DFT results

tetragonal ordered Al0.8Ga0.2 (I4/m, No. 87), at the lattice parameters of Al4Si / mBEEF / density of states within about 0.2 eV of the Fermi level: 0.361 states/eV per atom
orthorhombic CGe5Si2 (Cmm2, No. 35), under an applied pressure of 12 GPa / AM05 / volume: 17 Å³ per atom
monoclinic Ag2Br4InNa (P2/m, No. 10) / rev-vdW-DF2 / calculated smallest direct gap: 2.073 eV
rock-salt InP, +0.5% (110) biaxial strain / DFT-r2SCAN / lowest optical phonon at the zone centre (negative if imaginary): 146.3 cm⁻¹